First-principles data

hexagonal Li8GeO6 in P63cm / r²SCAN / compression modulus 81 GPa
rhombohedral Fe3O8 in R-3m / r2SCAN+U / formation energy from the elements -0.90 eV atom⁻¹
rhombohedral SnLa2CaO6 in R-3 / r2SCANh / static dielectric constant 27.0
hexagonal GaTi4N2 in P63/mmc / r²SCAN (remark: the magnetic order is undecided) / magnetization M 0.00 μ_B/atom
orthorhombic Pb3CdY2 in Cmmm, (131) face / r²SCAN / vacuum work function 3.75 eV
A15 Mo3Ge in Pm-3n / GGA-PBEsol / logarithmic average phonon frequency ω_log 22.8 meV / intrinsic London penetration depth 42 nm / coherence length ξ of the defect-free superconductor 541 nm / relative spread of the superconducting gap Δk across the Fermi surface 38 % / product λ⟨ω²⟩ of EPC constant and mean square phonon frequency 268 meV²
B2 HfRu in Pm-3m / r²SCAN / spin polarization P of the electric current (P < 0 for minority spin) 0.00 % / lowest plasma frequency ωp along any direction 4.26 eV / maximum plasma frequency over all directions 4.26 eV / bulk resistivity times mean free path, ρ0λ 23.0 10⁻¹⁶ Ω m² / best-axis ρλ product 23.0 10⁻¹⁶ Ω m² / ρ0λ along the worst transport axis 23.0 10⁻¹⁶ Ω m²
Cd2Ta2O7 in Fd-3m, (111) surface / r²SCAN / surface formation energy 1.38 J m-2
monoclinic GaAgSeS in Cc / HSE / formation energy from the elements -0.61 eV atom⁻¹
Ba5Sb4 in Cmce / Boltzmann equation in r2SCAN / fraction of the phonon thermal conductivity carried by interband tunneling at room temperature (r2SCAN BTE) 16.00 % / anisotropy factor κ_lat(max)/κ_lat(min) at room temperature from the BTE with the r2SCAN meta-GGA 1.15 / lattice contribution to the thermal conductivity along the least conducting axis at room temperature, calculated by solving the BTE with the r²SCAN functional 0.83 W/(m K) / average phonon linewidth-to-frequency ratio at room temperature from the Boltzmann transport equation with r2SCAN 2.20 % / average lattice thermal conductivity at room temperature (r2SCAN) 0.90 W/(m K)
FeSi-type RuGe / r2SCAN+rVV10 / largest principal value of the r2SCAN BTE lattice thermal conductivity tensor at room temperature 9.19 W/(m K)
cubic AlGd3O in Pm-3m, temperature: 300, mass of: O, mass: 100.0 / Boltzmann equation in r2SCAN, with O's mass set to 100 (remark: without scattering by electrons or spins; metallic, and in good metals electrons carry most of the heat; the lattice part leaves out scattering by electrons, so may be too high) / b-axis lattice thermal conductivity at room temperature (BTE, r2SCAN) with the atomic mass of one element changed 6.09 W/(m K) / c-axis lattice thermal conductivity at room temperature from the Boltzmann transport equation in r2SCAN with the atomic mass of one element altered 6.09 W/(m K)